Computed values

| Crystal | Symmetry | System | Functional | Remark | Result |
|---|---|---|---|---|---|
| the gas-phase ion-pair formation e⁻ + Si(NEtMe)(OMe)3 → Si(NEtMe)(OMe)2⁺ + OCH3⁻ + e⁻ | - | - | ωB97M-V//ωB97X-D3(BJ) | not checked against measurements | thermochemical threshold Eth(0 K) 9.28 eV |
| fragmentation of an isolated H2SO4 molecule into SO2(OH)⁻ and OH upon electron attachment | - | parent molecule: sulfuric acid | PBE0-D3(BJ)//ωB97X-D3(BJ) | not checked against measurements | thermochemical threshold Eth(0 K) 0.68 eV |
| t-ZrO2 (101) slab in vacuum (P42/nmc, 6 cation layers) | - | indexed on a 3.6 × 3.6 × 5.2 Å cell, bare, doped with 2 Y for Zr and 1 O vacancy per 45 Å² cell, dopants in the second cation layer | r2SCAN+rVV10 | this method missed its lab check; the doped film is only metastable with the dopants in the middle | ΔE_seg of Y from the middle of the slab (favorable if < 0) -0.441 eV per Y |
| TiN(001)/a-HfO2/TiN(001) stack with 5.2 extra O atoms per nm² | - | interstitial C (in the electrode's outer plane; nearest its centre are C at 0.0 Å, N at 1.3 Å and Ti at 2.0 Å) in a stack | PBEsol on r2SCAN geometries | atoms' shifts narrowly missed their lab check; one small model of the interface; the stack has a lower, rebuilt form; includes a wider rearrangement of the stack; atoms move off their sites | initial-state shift in the 2p binding energy of one titanium atom caused by the defect centered 3.1 Å away 0.28 eV |
| polar Pca2₁ Hf0.5Zr0.5O2 with cation-site fractions of 3.12% Ge and 3.12% Ti | - | stress-free, one quasi-random Hf15Zr15GeTiO64 cell | LDA | not checked against measurements | average high-frequency dielectric constant ε∞ 5.39 |
| the gas-phase reaction Si(OiPr)4 → Si(OiPr)3 + OiPr | - | - | PBE0-D3(BJ) | - | reactant Si-O distance to the leaving group 1.626 Å; summed Wiberg-Mayer bond order to the departing ligand 0.77; inverse compliance constant of the breaking bond 497 N/m; net Bader charge on the leaving group in the reactant -0.82 e; De to unrelaxed fragments 525 kJ mol⁻¹ |
| the aqueous cleavage of the Si-Si bond of Si(OH)3-SiH3 (a cluster model of silicon) by F⁻ | - | 3 further explicit waters, etchant at 1 mol/L, associative path | PBE0-D3(BJ)/SMD//B3LYP-D4 | this method missed its lab check; the change with temperature is unreliable | log10(k_Eyring/s⁻¹) per bond at 80 °C with 1 mol/L etchant 3.6 |
| wurtzite GaN | P63mc | interstitial Ru, charge +2, atom: N with 4 Ga at 1.98 to 2.06 Å and 1 Ru at 2.25 Å, 2.2 Å from the defect | PBEsol ΔSCF on r2SCAN geometries | such values missed their lab check | ΔBE(N 1s) vs. defect-free bulk 1.13 eV |
| zinc selenide | F-43m | twin lamella three spacings thick on (111), both faces together | r2SCAN | - | excess volume per unit fault area, ΔV/A 0.024 Å; change in electron potential energy across the fault in the direction of the cation face 0.013 eV |
| InP (F-43m) with Si on 1.56% of the In sites (3.1×10²⁰ cm⁻³) | - | periodic array of neutral dopants, at the undoped r2SCAN+rVV10 lattice, no spin-orbit coupling | r2SCAN | not checked against measurements | Ω_cell × rms electron–dopant matrix element Mkk′ for k and k′ 0.93 Å⁻¹ apart at 0.88 eV from the band edge 190 eV Å³ |
| β-Si3N4 | P63/m | Fe on Si's site, charge 0, spin 2, about Cs symmetry, nucleus: Si with 4 N at 1.71 to 1.74 Å, 3.08 Å from the atom with the most spin, mean of 6 alike | PBEsol on HSE06 geometries | the ground state is unsure | Voronoi spin population of the atom 0.018 electrons |
| (10-10)-cut slab of B4 (wurtzite, P63mc) ZnO with 6 cationic layers and vacuum on both sides | - | 2×1 cell, with 5 H2O taken up on each face per 34 Å² cell | one-shot HSE06 on r2SCAN+rVV10 orbitals and geometries | the same calculation in r2SCAN+rVV10 missed its lab check | surface energy (mean of both faces, relative to the crystal and free H2O at 0 K) -0.92 J/m^2; adsorption energy per H2O relative to the bare film (negative if favorable) -0.809 eV |
| Ruddlesden-Popper Ba2ZrO4 | - | stress-free, space group P42/ncm | PBEsol | not checked against measurements; functionals give different space groups | ω_min of the optical phonons at Γ (28-atom cell, nonanalytic term excluded) 31 cm⁻¹; frequency of the highest zone-center optical mode (28 atoms per cell, no LO/TO splitting) 770 cm⁻¹ |
| gaseous AlH(tBu) | - | name: (tert-butyl)hydridoaluminium | ωB97X-D3(BJ) | - | Hirshfeld partial charge on aluminum 0.32 e; Hirshfeld net atomic charge of the lone H substituent at the central Al -0.17 e; net charge on the tert-butyl ligand from Hirshfeld population analysis -0.15 e; unpaired spin population on aluminum from Hirshfeld analysis 0.77; unpaired spin population on the terminal H of the central Al from Hirshfeld analysis 0.08; Hirshfeld spin population on the tert-butyl ligand 0.14 |
| isolated neutral K–Re atom pair | - | lowest electronic state found, head-on collision, by centre-of-mass energy | scalar-relativistic MP2 | not checked against measurements | internuclear separation at closest approach for E = 300 eV 0.842 Å; internuclear separation at closest approach for E = 1000 eV 0.609 Å |
| gas-phase dissociative ionization e⁻ + BH(NHMe)2 → B(NHMe)2 + H⁺ + 2 e⁻ | - | - | ωB97M-V//ωB97X-D3(BJ) | not checked against measurements | thermochemical threshold Eth(0 K) 18.10 eV |